Compound & Case & Functional & Remark & Change in the vacuum level difference across the slab relative to the undoped slab (positively polarised face minus negatively polarised face) [eV] \\
\hline
unsupported (111) nanosheet comprising 6 cationic layers of orthorhombic Pca21-ZrO2 & polar direction c, 1×2 lateral cell, positive face capped with 2 OH⁻ and negative face with 2 H⁺, 2 Y atoms on the Zr sublattice and 1 vacant O site per 92 Å² cell, dopants confined to the outermost cation layer of the negative-polarity face & PBEsol on r2SCAN+rVV10 geometries & not checked against measurements; includes a lasting rearrangement of the host; sensitive to the arrangement of H & 0.39 \\